InP (F$\bar{4}$3m), interstitial Na atom at a coherent twin interface on the (111) plane, a rotation twin, charge +1 by r²SCAN (VASP) (remark: not checked against measurements; uncertain by about 0.005 eV from the potential step across the fault) → minimum segregation energy over sites in the planar fault, for the side of the polar fault on which the defect has the lower energy, negative if bound to the fault -0.270 eV
Ta (Im$\bar{3}$m), Ga replacing Ta at the peak of the γ-surface path for a 1/2[1$\bar{1}$1] displacement on (110) by PBEsol on r²SCAN geometries (remark: not checked against measurements) → ΔE$_{seg}$ (site adjacent to the fault plane, nearest position, negative = segregation favored) -0.155 eV